DFT results

With r²SCAN's bands fitted to HSE06's (with spin-orbit coupling), we obtain for tetragonal ordered Mg0.5Zn0.5S in P-4m2, #115 an energy gap E_g of the band structure used, at the HSE06+SOC level of 3.73 eV.